DFT results

Compound; Space group; Case; Method; E_vac − E_VBM [eV]
HgCd₂Te₃(33-1); Cc, #9; HgCd₂Te₃-terminated, with HgCd₂Te₃ beneath, from the bulk band edges; HSE06; 5.57
CuGaTeS(011); I2₁2₁2₁, #24; Cu-terminated, with Te beneath, from the bulk band edges; r²SCAN; 4.84
YAg(CO₃)₂(11-1); C2/c, #15; O-terminated, with CO, O, Ag, O and YCO₂ beneath, from the bulk band edges; HSE06; 9.21
HgGa4Sb4Te; R3m; (11-20) surface, ending in HgGa4Sb4Te over HgGa4Sb4Te, from the bulk band edges; r2SCAN+rVV10; 4.67
Sr2MnTiO6; Fm-3m; (111) surface, ending in half a plane of Mn over SrO3, from the bulk band edges; HSE06; 5.04
ordered MgTe₀.₇₅Se₀.₂₅(100); P-4m2, #115; Mg₂Te₂-terminated, with Mg₂TeSe beneath, from the bulk band edges; HSE06; 6.52
Zn₂WO₄(010); C2/c, #15; terminated by 2 O, with 2 Zn beneath, from the bulk band edges; r2SCAN+U; 5.74
Ba₁₂Cl₅F₁₉(11-20); P-62m, #189; Cl₂F-terminated, with 2 F beneath, from the bulk band edges; r²SCAN; 7.54